Relaxed structures from a DFT study of Ge on Zr's site next to Nb on Zr's site in ZrO2 (P21/c)

They can include metastable forms, forms that only their symmetry keeps from distorting, and reference structures, such as a clean host or a free molecule. Many lattices were held, and may come from another functional. Learned potentials proposed many of the starting structures, and made any amorphous part.

A supercell with the defect (1 Ge, 1 Nb, 96 O and 46 Zr atoms, net moment 1 μB), relaxed in HSE06:
144
Lattice="-4.2917 -10.4497 -5.2508 4.2917 -10.4497 5.2508 -11.1685 5.2249 5.2802" pbc="T T T"
Nb -3.394 -10.209 -3.764
O -4.907 -9.167 -2.761
O -4.484 -11.755 -2.456
O -4.505 -6.602 -2.499
O -2.65 -9.573 -1.902
O -2.623 -14.781 -1.821
O -7.761 -9.538 -1.829
O -2.618 -4.334 -1.832
Zr -6.069 -10.681 -1.495
Zr -6.06 -5.455 -1.525
Zr -3.816 -13.281 -1.087
Zr -8.969 -8.059 -1.082
Zr -3.812 -8.062 -1.094
O -2.082 -17.431 -0.803
O -7.27 -12.16 -0.762
O -2.107 -12.16 -0.791
O -12.399 -6.943 -0.77
O -7.258 -6.936 -0.775
O -2.107 -6.95 -0.793
O -5.379 -14.413 -0.112
O -0.228 -14.396 -0.124
O -10.539 -9.172 -0.098
O -5.379 -9.177 -0.121
O -0.249 -9.176 -0.144
O -10.524 -3.955 -0.104
O -5.365 -3.95 -0.123
O -0.219 -3.923 -0.128
O -0.139 -19.608 0.03
O -10.076 -6.493 0.145
O -4.921 -6.492 0.126
O -4.939 -11.726 0.156
O -3.049 -13.957 0.802
O -3.039 -8.755 0.778
O -8.195 -8.747 0.804
O -13.326 -3.641 0.843
O -8.194 -3.513 0.808
O -3.024 -3.488 0.779
Zr -1.319 -18.094 1.098
Zr -6.511 -12.856 1.124
Zr -1.342 -12.849 1.106
Zr -11.658 -7.613 1.114
Zr -6.489 -7.615 1.113
Zr -1.347 -7.599 1.1
Zr -11.638 -2.396 1.13
Zr -6.489 -2.383 1.119
Zr -1.297 -2.35 1.124
Zr -4.238 -15.461 1.539
Zr 0.914 -15.456 1.519
Zr -4.25 -10.235 1.542
Zr 0.846 -10.214 1.477
Zr -9.397 -5.003 1.541
Zr -4.234 -4.982 1.521
Zr 0.918 -4.988 1.524
Zr -4.242 0.223 1.539
Zr -9.407 -10.226 1.554
O -2.527 -16.567 1.834
O -2.537 -11.353 1.845
O -12.897 -6.08 1.841
O -2.535 -6.114 1.834
O -7.704 -11.364 1.876
O -7.702 -6.139 1.86
O -7.693 -0.895 1.857
O -2.538 -0.906 1.861
O -5.803 -14.335 2.52
O -0.649 -14.34 2.506
O -10.963 -9.099 2.529
O -5.81 -9.11 2.517
O -0.662 -9.099 2.49
O -10.966 -3.886 2.523
O -5.808 -3.882 2.506
O -0.649 -3.856 2.508
O -5.811 1.344 2.518
O -0.208 -11.8 2.748
O -5.354 -6.566 2.748
O -5.347 -17.019 2.763
O -10.512 -11.766 2.789
O -5.367 -11.794 2.781
O -10.552 -6.563 2.765
O -0.209 -6.56 2.758
O -10.513 -1.353 2.772
O -5.365 -1.339 2.769
O -8.622 -14.78 3.441
O -3.471 -14.774 3.428
O 1.602 -9.617 3.419
O -8.63 -9.543 3.442
O -3.472 -9.548 3.42
O -8.637 -4.326 3.435
O -3.471 -4.314 3.409
O -8.644 0.92 3.433
Zr -6.921 -15.895 3.739
Zr -1.768 -10.674 3.737
Zr -6.92 -5.45 3.741
Zr -12.094 -5.445 3.734
Zr -1.772 -5.442 3.735
Zr -6.935 -0.213 3.748
Zr -12.073 -10.672 3.758
Zr -6.946 -10.696 3.757
Zr -12.068 -0.214 3.755
Zr -9.874 -13.335 4.164
Zr -4.672 -13.288 4.166
Zr 0.483 -13.289 4.154
Zr -9.83 -8.057 4.179
Zr -4.676 -8.057 4.156
Zr 0.47 -8.047 4.168
Zr -9.823 -2.833 4.17
Zr -4.682 -2.844 4.174
Zr -9.845 2.434 4.161
O -8.147 -12.192 4.512
O -2.967 -12.156 4.481
O 2.249 -12.153 4.451
O -8.139 -6.919 4.507
O -2.962 -6.936 4.465
O -8.129 -1.709 4.476
O -6.243 -9.181 5.147
O -1.088 -9.183 5.133
O -6.254 -3.959 5.131
O -10.944 -11.71 5.406
O -5.802 -11.724 5.404
O -0.626 -11.721 5.384
O -10.952 -6.489 5.396
O -5.788 -6.497 5.36
O -0.627 -6.504 5.382
O -10.951 -1.254 5.403
O -5.796 -1.264 5.399
O -10.786 3.962 5.619
O -3.911 -8.737 6.048
O 1.243 -8.735 6.048
O -3.911 -3.53 6.047
O -9.06 -8.746 6.068
O -9.083 -3.513 6.074
O -9.042 1.706 6.072
Zr -7.318 -7.636 6.371
Zr -2.208 -7.61 6.368
Zr -7.349 -2.385 6.383
Zr -5.106 -10.224 6.8
Zr -5.147 -5.018 6.826
O -8.569 -11.387 7.126
O -8.585 -6.137 7.133
O -3.385 -6.119 7.101
O -8.556 -0.895 7.117
O -6.617 -3.804 7.738
O -6.7 -9.151 7.77
O -6.166 -6.643 7.949
Ge -8.127 -5.529 8.829
